First-principles data

* CuBS2 (space group Pna21): r2SCAN meta-GGA formation energy -0.4 eV/atom